Ba<sub>2</sub>MgSe<sub>3</sub> (001) surface in #62 by r2SCAN+rVV10 (remark: from the mean of two faces 0.9 eV apart; about 0.6 eV less on a face of like energy) => semilocal IP 4.92 eV, electron affinity χ from a semilocal functional 2.53 eV
CuIn<sub>4</sub>SbF<sub>20</sub> (001) surface in #2, against: GaN by r2SCAN+rVV10 => semilocal IP 11.22 eV, electron affinity χ from a semilocal functional 10.04 eV
Cs<sub>3</sub>Li<sub>2</sub>GeAsP<sub>2</sub> (001) surface in #12 by r2SCAN+rVV10 => semilocal IP 1.53 eV, electron affinity χ from a semilocal functional 0.24 eV
TlSbO<sub>3</sub> (0001) surface in #148 by r2SCAN+rVV10 => semilocal IP 5.39 eV, electron affinity χ from a semilocal functional 2.71 eV
Na<sub>2</sub>LiTlP<sub>2</sub>O<sub>7</sub> (001) surface in #20 by r2SCAN+rVV10 => semilocal IP 5.53 eV, electron affinity χ from a semilocal functional 0.99 eV
Zn3SeO6 in R-3, (11-20) surface by r2SCAN+rVV10 (remark: about 0.9 eV more on a face of like energy) => semilocal IP 6.52 eV, electron affinity χ from a semilocal functional 4.82 eV
CsAl<sub>5</sub>Sb<sub>4</sub>Te<sub>2</sub> (001) surface in #119 by r2SCAN+rVV10 => semilocal IP 1.71 eV, electron affinity χ from a semilocal functional 0.33 eV
KMo2O4F5 in Pmn21, (100) surface by r2SCAN+rVV10 => semilocal IP 9.32 eV, electron affinity χ from a semilocal functional 5.99 eV
ordered W<sub>0.5</sub>Mo<sub>0.5</sub>O<sub>3</sub> (010) surface in #31 by r2SCAN+rVV10 => semilocal IP 8.52 eV, electron affinity χ from a semilocal functional 6.79 eV
Cr2HfO8 in Cmcm, (100) surface by r2SCAN+rVV10 => semilocal IP 7.78 eV, electron affinity χ from a semilocal functional 6.69 eV
NdGaO<sub>3</sub> (121) surface in #62, against: InP by DFT (r2SCAN) (remark: about 0.6 eV less on a face of like energy; 4f levels left out) => semilocal IP 7.11 eV, electron affinity χ from a semilocal functional 2.59 eV
GaSn3I5Cl4 in P-3, (0001) surface by r2SCAN+rVV10 => semilocal IP 7.45 eV, electron affinity χ from a semilocal functional 5.18 eV
Tb<sub>2</sub>GaAlO<sub>6</sub> (010) surface in #14, against: SiC by DFT (r2SCAN) (remark: about 0.5 eV less on a face of like energy; 4f levels left out) => semilocal IP 7.05 eV, electron affinity χ from a semilocal functional 1.17 eV
CaPb2CdTe2O12 in P-3, (0001) surface by r2SCAN+rVV10 => semilocal IP 6.38 eV, electron affinity χ from a semilocal functional 4.66 eV
Rb<sub>11</sub>SbTe<sub>4</sub> (211) surface in #87 by r2SCAN+rVV10 => semilocal IP 2.03 eV, electron affinity χ from a semilocal functional 1.01 eV
BaSrSi<sub>2</sub>N<sub>4</sub> (100) surface in #57 by r2SCAN+rVV10 => semilocal IP 1.24 eV, electron affinity χ from a semilocal functional -1.99 eV
Hf<sub>2</sub>B<sub>2</sub>O<sub>7</sub> (100) surface in #62, against: SiC by DFT (r2SCAN) => semilocal IP 7.32 eV, electron affinity χ from a semilocal functional 2.04 eV
BiScSnO<sub>6</sub> (110) surface in #102 by r2SCAN+rVV10 => semilocal IP 7.92 eV, electron affinity χ from a semilocal functional 6.58 eV
Ca<sub>3</sub>WO<sub>6</sub> (11-20) surface in #146, against: GaN by DFT (r2SCAN) (remark: a learned potential puts a cut that couldn't be used 0.31 J/m² lower) => semilocal IP 6.62 eV, electron affinity χ from a semilocal functional 2.64 eV
Sr3ONF in Pnma, (001) surface by DFT (r2SCAN) => semilocal IP 2.68 eV, electron affinity χ from a semilocal functional 0.49 eV
BaSrAl<sub>2</sub>Si<sub>2</sub>N<sub>6</sub> (010) surface in #26 by DFT (r2SCAN) => semilocal IP 2.90 eV, electron affinity χ from a semilocal functional -0.19 eV
ordered In<sub>0.5</sub>Ga<sub>0.5</sub>Te (100) surface in #15 by r2SCAN+rVV10 => semilocal IP 4.69 eV, electron affinity χ from a semilocal functional 4.05 eV
KNaLiBiO<sub>4</sub> (010) surface in #13, against: water by r2SCAN+rVV10 => semilocal IP 4.84 eV, electron affinity χ from a semilocal functional 3.02 eV
NiV<sub>2</sub>O<sub>6</sub> (20-1) surface in #12 by r2SCAN+U+rVV10 => semilocal IP 9.24 eV, electron affinity χ from a semilocal functional 6.72 eV
TlIn3O4(OH)4 in P-1, (10-1) surface by r2SCAN+rVV10 (remark: from the mean of two faces 0.3 eV apart; about 0.5 eV less on a face of like energy; the crystal distorts in a learned potential) => semilocal IP 7.18 eV, electron affinity χ from a semilocal functional 5.38 eV
Y<sub>2</sub>ScO<sub>3</sub>(OH)Se (0001) surface in #166 by r2SCAN+rVV10 => semilocal IP 3.00 eV, electron affinity χ from a semilocal functional 0.58 eV
InO(NO<sub>3</sub>) in #39, (100) surface by r2SCAN+rVV10 => semilocal IP 8.83 eV, electron affinity χ from a semilocal functional 6.71 eV
ThHfO<sub>4</sub> (010) surface in #15 by DFT (r2SCAN) (remark: about 0.9 eV less on a face of like energy) => semilocal IP 7.60 eV, electron affinity χ from a semilocal functional 2.42 eV
Ga<sub>2</sub>Al<sub>2</sub>Ge<sub>4</sub>TeSe<sub>3</sub> (0001) surface in #160, against: TiO2 by r2SCAN+rVV10 (remark: from the mean of two unlike faces) => semilocal IP 4.87 eV, electron affinity χ from a semilocal functional 4.00 eV
Cs6WO4TeF2 in F-43m, (100) surface by r2SCAN+rVV10 (remark: a learned potential puts a cut that couldn't be used 0.06 J/m² lower; the crystal distorts in a learned potential) => semilocal IP 2.34 eV, electron affinity χ from a semilocal functional 0.07 eV
BaSn<sub>2</sub>O<sub>5</sub> (100) surface in #15 by DFT (r2SCAN) => semilocal IP 3.93 eV, electron affinity χ from a semilocal functional 1.71 eV
LiAgSc<sub>2</sub>O<sub>4</sub> (0001) surface in #164, against: InP by DFT (r2SCAN) => semilocal IP 3.89 eV, electron affinity χ from a semilocal functional 0.70 eV